tetragonal NiRh2Ir in I4/mmm by r2SCAN -> stiffness matrix element C11 410 GPa, stiffness matrix element C12 214 GPa, stiffness matrix element C13 207 GPa, stiffness matrix element C33 460 GPa, stiffness matrix element C44 196 GPa, stiffness matrix element C66 196 GPa
hexagonal TaVGeC in P-6m2 by r2SCAN -> stiffness matrix element C11 304 GPa, stiffness matrix element C12 136 GPa, stiffness matrix element C13 168 GPa, stiffness matrix element C33 302 GPa, stiffness matrix element C44 169 GPa
monoclinic ZrSbS4 in C2/m by r²SCAN+rVV10 -> stiffness matrix element C11 35.3 GPa, stiffness matrix element C12 17.7 GPa, stiffness matrix element C13 29.3 GPa, stiffness matrix element C22 118 GPa, stiffness matrix element C23 26.0 GPa, stiffness matrix element C33 95.2 GPa
monoclinic MgAlO(PO4) in P2_1/c by r2SCAN -> stiffness matrix element C44 51.2 GPa, stiffness matrix element C55 33.6 GPa, stiffness matrix element C66 53.4 GPa, stiffness matrix element C15 2.0 GPa, stiffness matrix element C25 -7.7 GPa, stiffness matrix element C35 12.8 GPa
YSn in Cmcm by r2SCAN -> stiffness matrix element C11 109 GPa, stiffness matrix element C12 44.7 GPa, stiffness matrix element C13 54.6 GPa, stiffness matrix element C22 104 GPa, stiffness matrix element C23 46.4 GPa, stiffness matrix element C33 111 GPa
orthorhombic Sc6InAl5 in Immm by r2SCAN -> stiffness matrix element C11 176 GPa, stiffness matrix element C12 73.0 GPa, stiffness matrix element C13 -7.9 GPa, stiffness matrix element C22 94.3 GPa, stiffness matrix element C23 72.5 GPa, stiffness matrix element C33 175 GPa
monoclinic CaLaY4 in C2/m by r2SCAN -> stiffness matrix element C11 71.3 GPa, stiffness matrix element C12 14.3 GPa, stiffness matrix element C13 11.2 GPa, stiffness matrix element C22 63.3 GPa, stiffness matrix element C23 22.5 GPa, stiffness matrix element C33 63.6 GPa
monoclinic Sc8FeCu2 in C2/m by r2SCAN -> stiffness matrix element C44 43.9 GPa, stiffness matrix element C55 28.5 GPa, stiffness matrix element C66 49.6 GPa, stiffness matrix element C15 0.0 GPa, stiffness matrix element C25 2.2 GPa, stiffness matrix element C35 -4.8 GPa
Ta2V3Fe in R-3m by r2SCAN -> stiffness matrix element C11 328 GPa, stiffness matrix element C12 141 GPa, stiffness matrix element C13 153 GPa, stiffness matrix element C33 321 GPa, stiffness matrix element C44 98.8 GPa, stiffness matrix element C14 8.1 GPa
hexagonal Zr4SnC2Bi in P-6m2 by r2SCAN -> stiffness matrix element C11 217 GPa, stiffness matrix element C12 87.0 GPa, stiffness matrix element C13 83.1 GPa, stiffness matrix element C33 225 GPa, stiffness matrix element C44 82.1 GPa
triclinic C10H8N2O4S in P-1 by r²SCAN+rVV10 -> stiffness matrix element C44 16.0 GPa, stiffness matrix element C55 8.1 GPa, stiffness matrix element C66 5.5 GPa, stiffness matrix element C14 1.8 GPa, stiffness matrix element C15 2.1 GPa, stiffness matrix element C16 -0.4 GPa
Ag2InSe3 in Cc by r²SCAN+rVV10 -> stiffness matrix element C46 -3.2 GPa
monoclinic NbBrCl3 in C2/m by r²SCAN+rVV10 -> stiffness matrix element C11 29.4 GPa, stiffness matrix element C12 8.1 GPa, stiffness matrix element C13 4.2 GPa, stiffness matrix element C22 88.7 GPa, stiffness matrix element C23 8.7 GPa, stiffness matrix element C33 29.8 GPa
monoclinic Si3PH9 in P2_1/c by r²SCAN+rVV10 -> stiffness matrix element C46 -0.9 GPa
rhombohedral La8P3SeS4 in R-3m by r²SCAN+rVV10 -> stiffness matrix element C11 141 GPa, stiffness matrix element C12 43.8 GPa, stiffness matrix element C13 61.9 GPa, stiffness matrix element C33 118 GPa, stiffness matrix element C44 66.7 GPa, stiffness matrix element C14 -26.1 GPa
TlMnCl3 in Pnma by r²SCAN+U+rVV10 -> stiffness matrix element C44 14.7 GPa, stiffness matrix element C55 12.5 GPa, stiffness matrix element C66 20.1 GPa
monoclinic Ni2AuZn8 in C2/m by r2SCAN -> stiffness matrix element C11 172 GPa, stiffness matrix element C12 115 GPa, stiffness matrix element C13 78.2 GPa, stiffness matrix element C22 148 GPa, stiffness matrix element C23 105 GPa, stiffness matrix element C33 192 GPa
monoclinic NiSiO3 in C2/c by r²SCAN+U -> stiffness matrix element C46 -5.8 GPa
orthorhombic Ca4PdZn3 in Pmm2 by r2SCAN -> stiffness matrix element C44 21.8 GPa, stiffness matrix element C55 19.1 GPa, stiffness matrix element C66 26.2 GPa
tetragonal CaPd2F11 in I4/mcm by r2SCAN -> stiffness matrix element C11 102 GPa, stiffness matrix element C12 57.3 GPa, stiffness matrix element C13 36.1 GPa, stiffness matrix element C33 80.4 GPa, stiffness matrix element C44 21.8 GPa, stiffness matrix element C66 39.3 GPa
monoclinic C9H7NO4Zn in C2/c by r²SCAN+rVV10 -> stiffness matrix element C11 97.1 GPa, stiffness matrix element C12 46.5 GPa, stiffness matrix element C13 6.1 GPa, stiffness matrix element C22 131 GPa, stiffness matrix element C23 12.6 GPa, stiffness matrix element C33 40.9 GPa
trigonal TiW2 in P-3m1 by r2SCAN -> stiffness matrix element C11 340 GPa, stiffness matrix element C12 173 GPa, stiffness matrix element C13 192 GPa, stiffness matrix element C33 355 GPa, stiffness matrix element C44 95.3 GPa, stiffness matrix element C14 5.5 GPa
La2MnZrS6 in P21/c by r2SCAN -> stiffness matrix element C44 48.3 GPa, stiffness matrix element C55 30.1 GPa, stiffness matrix element C66 34.0 GPa, stiffness matrix element C15 1.6 GPa, stiffness matrix element C25 2.3 GPa, stiffness matrix element C35 0.6 GPa
orthorhombic W5Mo in Cmmm by r2SCAN -> stiffness matrix element C11 547 GPa, stiffness matrix element C12 194 GPa, stiffness matrix element C13 196 GPa, stiffness matrix element C22 515 GPa, stiffness matrix element C23 226 GPa, stiffness matrix element C33 514 GPa